Calculated properties

| formula | symmetry | case | theory | average DOS within approximately ±0.4 eV of the Fermi level [states/eV per atom] |
|---|---|---|---|---|
| ZrTiPdIn | P4mm | - | GGA-PBEsol | 1.016 |
| Y2BiO2 | I4/mmm | - | vdW-DF | 0.128 |
| MgLaSb2 | P4/nmm | neutral Mg-on-Sb antisite (8-fold site), 32-atom cell | GGA-PBEsol | 0.505 |
| Zr4GeP2 | P21/m | neutral vacant phosphorus site (Va_P), 28-atom host supercell | HSE06 hybrid DFT | 0.413 |
| MoRuRhCo | Pm | neutral vacant ruthenium site (Va_Ru) (next to 2 Co, 4 Mo, 4 Rh and 2 Ru), 32-atom host supercell | r2SCAN meta-GGA | 0.806 |
| NbWCo4 | P-3m1 | Pd substituting for Co (site 1 of 3), 1 in 24 | HSE06 hybrid DFT | 0.758 |
| SrTa3O6 | R3m | W substituting for Ta, 1 in 15 | OFR2 | 0.387 |
| Nb8AsP7 | Amm2 | - | r2SCAN meta-GGA | 0.242 |
| Ra2ScPtO6 | Fm-3m | - | r2SCAN+rVV10 | 0.552 |
| La3Pt4 | R-3 | palladium on the platinum site (Pd_Pt) (site 2 of 3), 1 of 16 replaced | AM05 | 0.506 |
| MgZr9In2 | P4/mmm | aluminum on the magnesium site (Al_Mg), 1 of 4 replaced | r2SCAN meta-GGA | 0.879 |
| Y2ScInO | P4/mmm | neutral yttrium on the indium site (Y_In), 30-atom host supercell | r2SCAN meta-GGA | 0.729 |